HSE06 ΔSCF on r2SCAN+rVV10 geometries run on bare Cu2O(111) surface, S atom (bonded to H and C, and to Cu of the surface) of intact adsorbed EtSH, adsorbed at a surface density of 0.81 × 10¹⁴ per cm² (remark: its lab check passed, but had no case like this; another termination may be more stable; the surface is metastable, as it has a lower form; less sure, as electrons probably drifted into a level that the hole pulls down) finished: S 2p3/2 BE (vs. E_vac of the adsorbate-free surface, one-point calibration to experiment) = 169.53 eV
PBEsol ΔSCF on r2SCAN+rVV10 geometries run on Ge(100)-(2×1) with one SH and one H coadsorbed on each dimer in a non-alternating arrangement along the row, surface S atom (bonded to Ge, and to In of the adsorbate; accepting an H bond from S; 0.1 Å below the adsorbate-free surface's top heavy atom) beside the adsorbed product of the step S-H* + InMe3 → S-InMe2* + CH4, adsorbed at a surface density of 0.78 × 10¹⁴ per cm² (remark: its lab check passed, but had no case like this; the product may have lower forms) finished: S 2p3/2 BE (vs. E_vac of the adsorbate-free surface, one-point calibration to experiment) = 166.02 eV
PBEsol ΔSCF on HSE06 geometries run on amorphous Al2O3 on an amorphous InGa3Zn2O8 substrate, added S atom (bonded to 3 O at 1.50 to 1.60 Å; 0.3 Å into the amorphous InGa3Zn2O8 from the interface) at an O vacancy with added S (charge +6; 0.3 Å into the amorphous InGa3Zn2O8 from the interface) in a stack (remark: atoms' shifts narrowly missed their lab check; one small model of the interface; includes a wider rearrangement of the stack; an unsure alignment; atoms move off their sites; the passivant doesn't stay bonded at the defect) finished: S 2p3/2 core-electron binding energy (CEBE) relative to Ev of amorphous InGa3Zn2O8, after one-point calibration to experiment = 166.18 eV
r2SCAN ΔSCF on HSE06 geometries run on Al2SiO5 on (0001) GaN, added S atom (bonded to 3 Ga at 2.23 to 2.26 Å; 0.6 Å into the GaN from the interface at the N face (000-1) of GaN) at an N dangling bond (backed by three Ga) with S in place of the N (charge +1; spin moment 1 μB; 0.6 Å into the GaN from the interface at the N face (000-1) of GaN) in a stack (remark: atoms' shifts narrowly missed their lab check; one small model of the interface; the mean of any spin-split line; its carriers may lie in a trap of the stack's own) finished: S 2p3/2 BE referenced to the GaN VBM (calibrated to a single experimental peak) = 160.93 eV